{"formula": "NiZr2N2", "sg": "I4/mmm", "xc": "DFT (r2SCAN)", "resistivity times mean free path along worst axis [×10⁻¹⁶ Ω m²]": 16.6}
{"formula": "Y₃ScRh₈", "sg": "R3m", "xc": "DFT (r2SCAN)", "states at the Fermi level per eV per atom of its element (Y 4d)": 0.34, "states at the Fermi level per eV per atom of its element (Sc 3d)": 0.39, "states at the Fermi level per eV per atom of its element (Rh 4d)": 0.51}
{"formula": "KErS₂", "sg": "R3̄m", "xc": "hybrid DFT (HSE06)", "remark": "4f levels left out", "computed least direct gap [eV]": 4.09}
{"formula": "C₅H₁₂ClN", "sg": "P2₁/c", "xc": "r2SCAN+rVV10", "energy of formation [eV/atom]": -0.21}
{"formula": "Rb₂ZnTe₂", "sg": "Ibam", "xc": "r2SCAN+rVV10 shifted to the HSE06 gap", "onset of direct absorption at 1 per μm [eV]": 3.07, "computed onset above band gap [eV]": 0.07, "onset of direct absorption at 10 per μm [eV]": 3.43, "direct absorption at 589 nm [per μm]": 0.00, "efficiency of an ideal solar cell 0.5 μm thick by direct absorption [%]": 3.8}
{"formula": "C6H14CuO8", "sg": "P21/c", "xc": "r2SCAN+rVV10", "net moment [μB/atom]": 0.03}
{"formula": "V₃P", "sg": "P4₂/n", "xc": "DFT (r2SCAN)", "shear modulus [GPa]": 98.8, "Young's modulus [GPa]": 257, "Poisson ratio": 0.30, "density [g/cm³]": 5.99, "hydrostatic bulk modulus [GPa]": 214, "universal anisotropy index": 0.71}
{"formula": "α-gallium phosphate", "xc": "DFT (r2SCAN)", "electron density of states mass [m_e]": 0.50, "effective density of conduction states at 300 K [per cm³]": 8.9e+18, "distance to the next conduction band [eV]": 1.20, "hole mass [m_e]": 14, "hole density of states mass [m_e]": 26, "effective density of valence states at 300 K [per cm³]": 3.3e+21}
{"formula": "LaUMoO₆", "sg": "P3̄1c", "xc": "r2SCAN+U", "computed band gap [eV]": 1.16}
{"formula": "Mg3Pt4Sn", "sg": "I4/mmm", "xc": "DFT (r2SCAN)", "electrons per atom (filled shells, Pt 5d)": 9.3, "band centre from the Fermi level (filled shells, Pt 5d) [eV]": -3.73, "electrons per atom (filled shells, Sn 5s)": 1.5, "band centre from the Fermi level (filled shells, Sn 5s) [eV]": -8.66, "electrons per atom (filled shells, Sn 5p)": 3.1, "band centre from the Fermi level (filled shells, Sn 5p) [eV]": -4.74}
{"formula": "Cs₃MgSn₂Cl₉", "sg": "P3̄m1", "xc": "r2SCAN+rVV10", "energy above hull [meV/atom]": 23, "cohesive energy [eV/atom]": 3.44, "density [g/cm³]": 3.53, "formation energy with spin-orbit coupling [eV/atom]": -1.906}
{"formula": "Y6P3Se2S", "sg": "C2/m", "xc": "DFT (r2SCAN)", "band centre from the Fermi level (filled shells, S 3p) [eV]": -5.01}